tetragonal ScTiNi4Al2 (P4/mmm), Cd substituting for Al (Cd_Al) (14-fold site), 1/8 substitution by r²SCAN → cell length a 4.195 Å, lattice constant c 5.995 Å, average bond length at the dopant site (14 nearest neighbors) 2.833 Å, change in average atomic volume 1.177 %
Ca2MgSe3 (Immm) by HSE06 → cell length a 4.076 Å, b 5.843 Å, lattice constant c 12.25 Å, ρ 3.885 g/cc, mean nearest-neighbor separation 2.838 Å, separation of the closest pair of atoms 2.784 Å
alpha-quartz SiO2 (P3221) by HSE06 → cell length a 4.980 Å, lattice constant c 5.466 Å; vs observed: a = 4.91, c = 5.4 Å (α-quartz)
tetragonal Rb4IrO4 (I4/m) by r²SCAN (remark: not the ground state) → cell length a 8.175 Å, lattice constant c 5.630 Å
trigonal CdZn3S3Se (P3m1) by r²SCAN → cell length a 3.934 Å, lattice constant c 12.98 Å
Y6SiAs2Se3 (C2/m) by r²SCAN → cell length a 17.93 Å, b 4.099 Å, lattice constant c 8.242 Å
rhombohedral BaNi4O8 (R-3m), S substituting for Ni (S_Ni) (site 1 of 2), 1/8 substitution by PBEsol → cell length a 5.659 Å, lattice constant c 18.16 Å, average bond length at the dopant site (6 nearest neighbors) 1.695 Å, change in average atomic volume -2.126 %
rhombohedral CsSr2O6I (R3) by r²SCAN → cell length a 6.122 Å, lattice constant c 16.68 Å, ρ 4.885 g/cc, average distance between Sr and its 6 nearest neighbours 2.549 Å
Mn2CoO6, free-standing 2D crystal by PBEsol (remark: not the ground state) → cell length a 2.825 Å, b 14.59 Å, vertical distance between the top and bottom atoms 1.933 Å
triclinic Cs12Pt6CP11 (P1) by r²SCAN → cell length a 9.335 Å, b 10.27 Å, lattice constant c 10.33 Å
monoclinic VMoSb4 (Cm), W substituting for Mo (W_Mo), 1/6 substitution by r²SCAN → cell length a 10.05 Å, b 3.628 Å, lattice constant c 8.102 Å, average bond length at the dopant site (9 nearest neighbors) 2.872 Å, change in average atomic volume -0.024 %
orthorhombic Sc4AlBiN2 (Amm2) by r²SCAN → cell length a 14.32 Å, b 3.308 Å, lattice constant c 5.724 Å, ρ 5.435 g/cc, mean nearest-neighbor separation 2.441 Å, average distance between Al and its 12 nearest neighbours 3.164 Å
Sr2PdCu3Sn4 (C222) by r²SCAN → cell length a 6.461 Å, b 6.492 Å, lattice constant c 10.70 Å
trigonal Hf6CoP2 (P31m), Nb substituting for Hf (Nb_Hf) (14-fold site), 1/18 substitution by r²SCAN → cell length a 7.266 Å, lattice constant c 3.485 Å, average bond length at the dopant site (2 nearest neighbors) 2.475 Å, change in average atomic volume -0.716 %
cubic Li2PtH6 (Fm-3m), Cr substituting for Pt (Cr_Pt), 1/8 substitution by r²SCAN → cell length a 6.691 Å, average bond length at the dopant site (6 nearest neighbors) 1.675 Å, change in average atomic volume 0.008 %
TaNi5 (Cmmm), Sc substituting for Ta, 1 in 6 by r²SCAN → cell length a 3.599 Å, b 10.62 Å, lattice constant c 3.616 Å, average bond length at the dopant site (12 nearest neighbors) 2.579 Å, change in average atomic volume 0.257 %